HfTi2Se6, sheet | HSEsol (remark: doubtful: the step to a band edge, which was taken from another method's bands, may not hold here) | E_vac − E_CBM: 5.17 eV
InSbTe3, sheet, -1% biaxial strain in its plane | PBEsol (remark: doubtful) | E_vac − E_CBM: 4.55 eV
MoW3Se8, sheet | LAK | E_vac − E_CBM: 3.68 eV
SnPt₃Se₈ (tin platinum selenide), 2D form | WC | E_vac − E_CBM: 4.55 eV
In₂TeSe, 2D form | HSE06 (remark: doubtful) | E_vac − E_CBM: 4.03 eV
nickel bromide (NiBr₂), 2D form | r²SCAN | E_vac − E_CBM: 4.81 eV
W2SSe3, sheet, +2% uniaxial strain in its plane, at right angles to a shortest lattice vector | r²SCAN (remark: doubtful) | E_vac − E_CBM: 3.74 eV
SnSeTe, 2D form | PW91 | E_vac − E_CBM: 5.20 eV